DFT results

Formula & Space group & Case & Functional & Result & experimental value \\
\hline
LiCaP & P4/nmm, tetragonal & gap: own, wavelength: 589, thickness: 500 & DFT-r2SCAN & double refraction for 589 nm light 0.104 & - \\
lead(II) carbonate & R3m, rhombohedral & gap: own, wavelength: 589, thickness: 500 & r2SCAN+rVV10 & double refraction for 589 nm light 0.297; Abbe number (ν$_{d}$) 21.9 & PbCO3 (cerussite, Pnma): size of the birefringence = 0.274 (single crystal, natural gem mineral) \\
cobalt sulfoantimonide & P2$_{1}$3, cubic & gap: own, wavelength: 589, thickness: 500 & DFT-r2SCAN & double refraction for 589 nm light 0.000 & - \\
KCoO$_{2}$ & I$\bar{4}$2d, tetragonal & gap: own, wavelength: 589, thickness: 500 & r2SCAN+U & double refraction for 589 nm light 0.082 & - \\